Crystal & Space group & System & experiment & Functional & Remark & Calculated band gap [eV] \\
\hline
ZnCdIn₄O₈ & F4̄3m, no. 216 & - & - & GGA-PBE & - & 1.04 \\
Cd₃SSeTe & Cm, no. 8 & (010) slab, 8.8 Å thin film & - & LDA & - & 1.28 \\
TaNbCN & P3m1, no. 156 & (112̄0) slab, 9.0 Å thin film & - & GGA-PBEsol & - & 0.00 \\
HfTiS2Se2 & P2/m & sheet, 1 layer & - & GGA-PBE & - & 0.00 \\
MgCd₂ZnTe₃S & P1, no. 1 & - & - & GLLB-SC & - & 2.21 \\
orthorhombic tridymite (SiO₂) & C222₁, no. 20 & - & SiO2 (amorphous): band gap = 9.1 eV & GGA-PBE & - & 6.30 \\
O'3-NaNiO₂ & - & - & - & HSE06 & - & 1.87 \\
4H-SnSe2 & P63mc & sheet, 3 layers & bulk SnSe2 (CdI2 type (C6), P-3m1): band gap = 1.0 eV (indirect) & HSE06@PBE & - & 1.07 \\
TiNbB₂ & Amm2, no. 38 & (010) slab, 6.5 Å thin film & - & LDA & - & 0.00 \\
BiSbS₃ & R3m, no. 160 & ultrathin sheet, N = 2 layers & - & PBE0@PBE & - & 1.62 \\
W₂MoSi₆ & C222, no. 21 & - & - & HSE06 & - & 0.37 \\
RuAsN & Pmn2₁, no. 31 & (100) slab, 5.7 Å thin film & - & GGA-PBEsol & doubtful: the gap is so narrow that the bands may be crossed or inverted & 0.04 \\